Simulation summary

Task: estimate the SevenNet-l3i5 (machine-learned potential) result for Sc6CoRu3Ni2 (I4mm).
Answer: transverse speed of sound in a polycrystal 2.313 km/s and elastic Debye temperature 307.2 K

Task: estimate the hybrid DFT (HSE06) result for cubic YCo2Sn (Fm-3m) (remark: doubtful).
Answer: bulk modulus 90 GPa

Task: estimate the HISS result for NbVW (P-3m1) (+1.8% shear strain between [0001] and [1-100]) (remark: doubtful: it relaxed to a cell whose proportions differ from the given one's by over 8%; without LO-TO splitting).
Answer: top optical phonon 297 cm-1

Q: What does DFT (r2SCAN) give for monoclinic Li2LaScTe4 (P2/m)?
A: The volume is 29.2 Å³/atom.

Q: What does DFT (r2SCAN) give for trigonal BaIrSiO6 (P312) (uniaxially strained by +1% along [11-20])?
A: The density of states within about 0.2 eV of the Fermi level is 0.199 states/eV per atom, the spin polarisation near the Fermi level is 63.47 %, the largest spin moment on one atom is 1.262 μB, the energy relative to the unstrained cell is 0.691 meV/atom and the uniaxial stress, positive in tension is 1.600 GPa.

Task: estimate the DFT (LDA) result for Ta3Nb2CN4 (P3m1).
Answer: volume 10.6 Å³/atom

Task: estimate the DFT (r2SCAN) result for hexagonal HfRhP (P-62m).
Answer: density of states within about 0.2 eV of the Fermi level 0.374 states/eV per atom

Q: What does DFT-PBEsol give for tetragonal Ba2PtH4 (I4/mmm)?
A: The volume is 16.5 Å³/atom.

Task: estimate the DFT (r2SCAN) result for trigonal In2Ga2As3Sb (P3m1) (P = 2 GPa) (remark: without LO-TO splitting).
Answer: top optical phonon 259 cm-1

Task: estimate the SevenNet-0 (machine-learned potential) result for tetragonal Hf2PtH2 (I4/mmm).
Answer: energy of formation -0.71 eV/atom

Q: What does DFT (r2SCAN) give for rhombohedral Hf2MoAl3 (R-3m)?
A: The energy of formation is -0.46 eV/atom.

Q: What does DFT (r2SCAN) give for tetragonal Ti2Ru3PtAl2 (I-4m2)?
A: The density of states within about 0.2 eV of the Fermi level is 0.060 states/eV per atom.